{"compound": "cubic diamond (carbon)", "system": "Ru at a substitutional site, charge -1, spin 1/2, about C3v symmetry, nucleus: Ru with 12 C at 1.81 to 2.58 Å, part of the defect and with the most spin", "method": "PBEsol on HSE06 geometries", "remark": "transition-metal guests' couplings missed their lab check; the orbital term is left out, and may be large", "isotropic ¹⁰¹Ru hyperfine coupling a [MHz]": -11.2, "axial ¹⁰¹Ru hyperfine coupling b (A∥ = a + 2b) [MHz]": -41.2}